Computed values

| Compound | Space group | Case | Functional | Remark | Isotropic hyperfine parameter a(⁶⁹Ga) [MHz] | Dipolar hyperfine coupling T(⁶⁹Ga) (A∥ = A_iso + 2T) [MHz] |
|---|---|---|---|---|---|---|
| β-Ga2O3 | - | complex of substitutional Ti on the Ga site and an O interstitial, charge 0, spin 1/2, on the Ga site with 6 O at a mean 2.00 Å, about C1 symmetry, nucleus: Ga with 6 O at 1.88 to 2.14 Å, 3.35 Å from the atom with the most spin | PBEsol on HSE06 geometries | this charge is never the stable one; the isotropic part lacks core polarization | -27.3 | 1.49 |
| wurtzite GaN | P6_3mc, No. 186 | substitutional Rh on the Ga site, charge -1, spin 3/2, about C3v symmetry, nucleus: Ga with 4 N at 1.90 to 1.96 Å, 3.2 Å from the atom with the most spin, mean of 3 alike | hybrid DFT (HSE06) | the isotropic part lacks core polarization | -1.00 | -0.57 |
| zinc-blende GaAs | - | complex of substitutional Si on the Ga site and a Ga vacancy defect, charge -1, spin 1/2, about C1 symmetry, nucleus: Ga with 4 As at 2.46 to 2.49 Å, 5.87 Å from the atom with the most spin | hybrid DFT (HSE06) | the isotropic part lacks core polarization | 43.2 | 8.36 |
| zinc-blende GaP | F-43m, No. 216 | P antisite on the Ga site, charge -1, spin 1/2, about C3v symmetry, nucleus: Ga with 4 P at 2.35 to 2.37 Å, 3.11 Å from the atom with the most spin, mean of 3 alike | hybrid DFT (HSE06) | the isotropic part lacks core polarization | -21.5 | -1.66 |